DFT results

manganese(II) selenide in Pmm2, substitutional gallium on the manganese site (GaMn) (7-fold site), 1 in 12 by DFT-r2SCAN => net spin magnetization integrated over the cell 4 μB, highest spin magnetic moment among all atomic sites 4.405 μB
AgCuAsO4 in I-4, substitutional lead on the silver site (PbAg), 1 in 4 by DFT-r2SCAN => net spin magnetization integrated over the cell 3 μB, highest spin magnetic moment among all atomic sites 0.560 μB
InGaAl2P4 in P222_1, substitutional silicon on the phosphorus site (SiP) (next to 4 Al), 1 in 16 by DD-r2SCANH (remark: doubtful) => net spin magnetization integrated over the cell 1 μB
AgTl2CrCl6 in C2/m, neutral Cl interstitial, 30-atom cell by DFT-PBEsol => net spin magnetization integrated over the cell 8 μB, highest spin magnetic moment among all atomic sites 2.543 μB
ZnTe in F-43m, As substituting for Zn, 1 in 27 by r2SCAN0 (remark: doubtful) => net spin magnetization integrated over the cell 1 μB
lithium niobate-type zinc metagermanate, substitutional manganese on the zinc site (MnZn), 1 in 8 by WC => net spin magnetization integrated over the cell 4.999 μB, highest spin magnetic moment among all atomic sites 4.495 μB
NiSe2V2O10 in P-1, neutral nickel self-interstitial (Ni(i)), 30-atom cell by r2SCAN+rVV10 => net spin magnetization integrated over the cell 6 μB, highest spin magnetic moment among all atomic sites 1.652 μB
Y2ZnGeN4 in Pm, substitutional carbon on the nitrogen site (CN) (next to 2 Ge), 1 in 16 by DFT-PBEsol => net spin magnetization integrated over the cell 1 μB, highest spin magnetic moment among all atomic sites 0.478 μB
copper(I) dicyanamide in Cmcm, substitutional tin on the copper site (SnCu), 1 in 6 by rVV10 (remark: doubtful) => net spin magnetization integrated over the cell 0.125 μB, highest spin magnetic moment among all atomic sites 0.017 μB
CuZn2P2O8 in P-1, neutral oxygen vacancy (VO) (site 3 of 4), 26-atom cell by DFT-PBEsol => net spin magnetization integrated over the cell 2 μB, highest spin magnetic moment among all atomic sites 0.617 μB
calcium squarate in I4_1/amd, neutral carbon vacancy (VC) (3-fold site), 36-atom cell by DFT-PBEsol => net spin magnetization integrated over the cell 2 μB, highest spin magnetic moment among all atomic sites 0.607 μB
GaAl3As4 in P3m1, neutral gallium-on-arsenic antisite (GaAs) (site 7 of 8), 64-atom cell by DFT-r2SCAN (remark: doubtful) => net spin magnetization integrated over the cell 0.208 μB, highest spin magnetic moment among all atomic sites 0.035 μB